DFT results

We ran HSE on CoGeTa (No. 129) ([001] axis strained uniaxially by +1.5%) and found that its average volume per atom is 13.9 A^3/atom.
When AsBi<sub>3</sub>Hg<sub>2</sub>Sn<sub>2</sub> (No. 5) is calculated with PET-OMAD-S (machine-learned potential), the θ<sub>D</sub> from the mean sound velocity is 110.9 K.
We ran MACE-MPA-0 (machine-learned potential) on Li<sub>2</sub>SnSrTe<sub>4</sub> (No. 121) and found that its G<sub>H</sub> is 11.37 GPa, its aggregate Young's modulus Y (VRH) is 29.58 GPa, its elastic tensor component C<sub>11</sub> is 47.70 GPa, its elastic tensor component C<sub>12</sub> is 21.12 GPa, its elastic tensor component C<sub>13</sub> is 18.48 GPa and its elastic tensor component C<sub>33</sub> is 25.34 GPa.
Experimentally, MgTe (phase not stated) has a band gap of 3.49 eV. We ran r²SCAN+rVV10 on MgTe (No. 225) and found that its calculated E<sub>g</sub> is 0.94 eV.
When Cd<sub>2</sub>Hg<sub>2</sub>MgSe<sub>5</sub> (No. 119) (uniaxial ε_[110] = -3.6%, ε<sub>⊥</sub> = 0) is calculated with MACE-MPA-0 (machine-learned potential), the total energy per atom referenced to zero strain is 6.051 meV/atom and the axial stress under uniaxial loading (tensile positive) is -1.809 GPa.
When GeSi<sub>3</sub>Sn<sub>2</sub> (No. 119) is calculated with DFT-LDA, the calculated direct gap E<sub>g</sub>,dir is 0.242 eV.
We ran r²SCANh on Hg3Cd2Se5 (R3m) and found that its calculated E<sub>g</sub> is 0.28 eV.
When InNb<sub>2</sub> (No. 139) is calculated with PBEsol+SOC, the average volume per atom is 18.8 A^3/atom.
We ran r²SCAN on GeO<sub>4</sub>Sr<sub>2</sub> (No. 40) ((010) plane strained biaxially by -3%) and found that its average volume per atom is 15.3 A^3/atom.
When O<sub>8</sub>Sn<sub>3</sub>Ti (No. 21) is calculated with GW (G0W0@HSE06), the calculated E<sub>g</sub> is 4.95 eV.
We ran GGA-PBEsol on C<sub>4</sub>HfNb<sub>2</sub>Ta (No. 10) and found that its θ<sub>D</sub> from the mean sound velocity is 651.8 K.
When AuNaS (No. 63) is calculated with GGA-PBEsol (remark: without LO-TO splitting), the maximum zone-center phonon frequency (no LO-TO splitting) is 352 cm^-1.
When Al<sub>2</sub>MgO<sub>6</sub>Si (No. 148) is calculated with r²SCAN (remark: without LO-TO splitting), the maximum zone-center phonon frequency (no LO-TO splitting) is 813 cm^-1.
We ran MACE-MPA-0 (machine-learned potential) on Hf<sub>2</sub>MnTi<sub>3</sub> (No. 166) and found that its wavenumber of the lowest-lying optical phonon at the Brillouin zone centre (negative if imaginary) is 73.12 cm^-1.
We ran r²SCAN on Al<sub>5</sub>AsP<sub>3</sub>Sb (No. 160) (remark: without LO-TO splitting) and found that its maximum zone-center phonon frequency (no LO-TO splitting) is 459 cm^-1.
We ran GGA-PBEsol on AsB<sub>2</sub>Bi (No. 115) and found that its bulk modulus is 107 GPa.
When GaNaSTe (No. 9) is calculated with GGA-PBEsol, the average volume per atom is 27.2 A^3/atom.
When HfMoS<sub>3</sub>Te (No. 156) is calculated with HSE06+D3(BJ), the average volume per atom is 19.7 A^3/atom.
When CuMg<sub>2</sub>Sc (No. 216) is calculated with HSE, the ΔE<sub>f</sub> is -0.06 eV atom⁻¹.
We ran r²SCAN on As<sub>4</sub>Ga<sub>3</sub>In<sub>2</sub>Sb (No. 160) ((0001) plane strained biaxially by -2%) and found that its average volume per atom is 25.5 A^3/atom.
When ZnThBr6 (C2/m) is calculated with PET-MAD-S 1.6+D3(BJ) (machine-learned potential), the wavenumber of the lowest-lying optical phonon at the Brillouin zone centre (negative if imaginary) is 28.04 cm^-1.
When O<sub>4</sub>SiZn<sub>2</sub>-III (No. 62) is calculated with GGA-PBEsol, the wavenumber of the lowest-lying optical phonon at the Brillouin zone centre (negative if imaginary) is 65.78 cm^-1.
We ran HSE on hcp Cd (remark: doubtful) and found that its N(E) within ~0.2 eV of E<sub>F</sub> is 0.176 states/eV per atom and its average electron speed at the Fermi level is 15.76 10⁵ m/s.
When AlO<sub>6</sub>Sr<sub>2</sub>V (No. 225) is calculated with GGA-PBEsol, the G<sub>H</sub> is 119.2 GPa, the aggregate Young's modulus Y (VRH) is 294.4 GPa, the Poisson's ratio ν<sub>H</sub> in the Hill approximation is 0.235, the longitudinal wave velocity of the polycrystalline aggregate is 8.020 km/s and the transverse wave speed c<sub>T</sub> in a polycrystalline solid is 4.720 km/s.
We ran WC on GeSi2 (P-3m1) (-3% biaxial strain in the (0001) plane) and found that its average volume per atom is 20.0 A^3/atom.
When BaIn<sub>2</sub>SrZn<sub>2</sub> (No. 164) is calculated with HSE, the ΔE<sub>f</sub> is -0.38 eV atom⁻¹.
We ran HSE on B<sub>4</sub>N<sub>3</sub>P (No. 156) and found that its calculated E<sub>g</sub> is 0.00 eV.
When MoNbSSe<sub>3</sub> (No. 156) is calculated with PBEsol+SOC, the N(E) within ~0.2 eV of E<sub>F</sub> is 0.465 states/eV per atom.
When BaScSi (P4/nmm) is calculated with HISS, the calculated E<sub>g</sub> is 0.00 eV.
We ran GGA-PBEsol on GeSi<sub>2</sub>Sn (No. 9) ([001] axis strained uniaxially by -1%) and found that its average volume per atom is 23.7 A^3/atom.
When B<sub>3</sub>CMo<sub>6</sub> (No. 38) is calculated with MACE-MPA-0 (machine-learned potential), the wavenumber of the lowest-lying optical phonon at the Brillouin zone centre (negative if imaginary) is 104.5 cm^-1.
When InPS<sub>3</sub>Se (No. 1) is calculated with GW (G0W0@HSE06), the calculated E<sub>g</sub> is 3.73 eV.